1. the reaction CH3OH* → CH2OH* + H* on Ru(10-15) precovered with 1.2 dmpd per nm², 1.69 nm² cell, dmpd: 2,4-dimethylpentadienyl: RPBE//rev-vdW-DF2 activation barrier from the adsorbed reactant 0.71 eV, reverse activation barrier from the separately adsorbed products 0.94 eV
2. clean GaN(10$\bar{1}$0) apart from one Mg atom occupying the nearest like top-layer site not bonded to the site, reaction NH3(g) + CH3* → NH2* + CH4(g) (exchange with a surface group; the molecule's H atom bonds to the surface group's C atom, and the rest of the molecule stays on the surface) at a surface Ga atom, co-adsorbed H on an adjacent N, slab supercell with 1.32 nm² surface area per side: transition-state theory on RPBE//r2SCAN+rVV10 (remark: not checked against measurements) log10 of the rate of crossing the barrier in s⁻¹ (from the gas at 1 Torr, per free site, 700 °C) -1.3, log10 of the rate of crossing the barrier in s⁻¹ (from the gas at 1 Torr, per free site, 900 °C) -0.7, log10 of the rate of crossing the barrier in s⁻¹ (from the gas at 1 Torr, per free site, 1100 °C) -0.2, log10 of the rate constant of crossing the barrier in s⁻¹ (from the adsorbed state, 700 °C) 5.6, log10 of the rate constant of crossing the barrier in s⁻¹ (from the adsorbed state, 900 °C) 6.9, log10 of the rate constant of crossing the barrier in s⁻¹ (from the adsorbed state, 1100 °C) 7.8
3. C-type Y$_2$O$_3$, calcium–calcium complex (Ca$_\text{Y}$–Ca$_\text{Y}$), charge -1, spin 1/2, on the Y site with 6 O at a mean 2.28 Å and the Y site with 6 O at a mean 2.28 Å, about C1 symmetry, nucleus: Y with 6 O at 2.25 to 2.29 Å, 2.29 Å from the atom with the most spin: PBEsol on HSE06 geometries (remark: this charge is never the stable one; the isotropic part lacks core polarization) isotropic ⁸⁹Y hyperfine coupling a 6.30 MHz, axial ⁸⁹Y hyperfine coupling b (A∥ = a + 2b) 0.16 MHz
4. hydroxylated monoclinic HfO2(-111), with 2.3 terminal OH and 2.3 bridging OH per nm², O atom (in C3H7AlO; bonded to C and Al, and to Hf of the surface) of the adsorbed product of the step O-H* + O-AlMe(OiPr)* → (O)2Al(OiPr)* + CH4 (earlier: AlMe2(OiPr) monomer binds at O-H and loses Me as CH4), coverage 0.76 per nm²: HSE06 ΔSCF on r2SCAN+rVV10 geometries (remark: not checked against measurements; the product may have lower forms) core-level O 1s binding-energy shift (relative to O bonded to C and Al in gaseous AlMe2(OiPr)) -0.08 eV
5. bare Pd(111), surface Pd atom (bonded to 9 Pd, and to Ga of the adsorbate; level with the adsorbate-free surface's top heavy atom; one of 3 alike) beside reacted GaMe3 (split into CH3Ga (on Pd) and 2 × CH3 (on Pd)), coverage 0.95 per nm²: r2SCAN on r2SCAN+rVV10 geometries (remark: other products may be lower) Bader charge of Pd (ground state) -0.16 e, Bader charge of Pd (with the core hole, counting its charge) 0.06 e, range of the initial-state Pd 3d5/2 shifts over the like atoms (highest less lowest) 0.08 eV
6. IrO2 in P42/mnm, N migration by the interstitial mechanism, at rest N takes a site of O and pushes that atom out: RPBE + harmonic transition-state theory on rescaled r2SCAN geometries and vibrations (remark: not checked against measurements; most of the impurity would be trapped at vacancies, so a measured diffusivity would be lower) log10 of the diffusivity in m²/s (100 °C) -36.9, log10 of the diffusivity in m²/s (400 °C) -23.1, log10 of the diffusivity in m²/s (800 °C) -16.7, activation energy of diffusion (Arrhenius slope at 400 °C) 2.30 eV, log10 of the diffusion prefactor D0 in m²/s (400 °C) -5.9
7. amorphous mixed oxide of indium, gallium and zinc in the atomic proportions 2:3:1, 102 O atoms, defect-free, melt-quenched sample 3: r2SCAN meta-GGA (remark: not checked against measurements; a learned potential made the glass) standard deviation over atoms of the initial-state O 1s shift 0.37 eV, lowest initial-state O 1s binding-energy shift (relative to their mean) -0.82 eV, highest initial-state O 1s binding-energy shift (relative to their mean) 0.82 eV
8. amorphous mixed oxide of indium, gallium and zinc in the atomic proportions 2:1:3, Ga atom (bonded to 4 O at 1.83 to 1.87 Å) (the lower in coupling of 2 such), defect-free, melt-quenched sample 4: HSE06 on r2SCAN geometries (remark: such values missed their lab check; a learned potential made the glass) quadrupole coupling C_Q of ⁷¹Ga 5.4 MHz